First-principles data

BiMgCa, (100)-oriented film, about 9 Å thick (on the ordered crystal's own axes), with Ba for the outermost Ca; rMS-RPBEl; calculated band gap: 0.00 eV
Ir₂WTi₃, (110)-oriented film, about 9 Å thick ({110} on the underlying cubic axes), with Co for the outermost Ir; HSE03; calculated band gap: 0.00 eV
Sn₄PbSeTe₄ (100) surface (space group I4/mmm), 8.8 Å film; LAK; calculated band gap: 0.63 eV
WPt2Ni (space group I4/mmm), (100) surface, 3.8 Å film; PBEsol+DMFT; calculated band gap: 0.00 eV
HfS (110) surface (space group I4₁md), 11.9 Å film; HSE06; calculated band gap: 0.24 eV
AgRbC₂ (110) surface (space group P4/mmm), 9.5 Å film; HISS; calculated band gap: 3.93 eV
Li2O (space group Fm-3m), (311) surface, 5.5 Å film; HSE06; calculated band gap: 3.44 eV [observed: bulk Li2O (Fm-3m): band gap 8.0 eV (single crystal)]
RuHf₂Si₂ (100) surface (space group P4/mbm), 18.8 Å film; HSE12s; calculated band gap: 0.00 eV
Pd5AuAl6 (space group P2/m); rMS-RPBEl; calculated band gap: 0.00 eV
GeTiTe3 (space group R-3); MS-PBEl; calculated band gap: 0.00 eV
InSb3S6 (space group P21/m), sheet, 1 layer; HSE06+D3(BJ); calculated band gap: 1.76 eV
Ni₂MgSi₂ (100) surface (space group I4/mmm), 11.4 Å film; LDA; calculated band gap: 0.00 eV
HgSnS₂ (100) surface (space group P1̄), 11.2 Å film; TM; calculated band gap: 0.00 eV
TaWGe2Si2 (space group P4/mmm), (110) surface, 11.6 Å film; LDA; calculated band gap: 0.00 eV
BiInScO₂ (space group I4mm); HSE06; calculated band gap: 0.00 eV
Sc₆AsS₅ (010) surface (space group C2/m), 11.0 Å film; r2SCAN; calculated band gap: 0.00 eV